Cl_O defect in amorphous InGaZnO4 with a low mass density of 5.24 g cm⁻³, O site originally coordinated by two Zn at 1.99 and 2.00 Å and two In at 2.05 and 2.16 Å / HSE06 (relaxed in HSE06) (remark: a learned potential made the glass; not checked against measurements; one site in one model; includes a lasting rearrangement of the glass) / O vacancy filling energy relative to ½Cl2 (q = 0 empty, q = +1 filled, EF at the CBM, negative if exothermic): -1.83 eV / O vacancy filling energy relative to ½Cl2 (q = +2 empty, q = +1 filled, EF at the CBM, negative if exothermic): -2.38 eV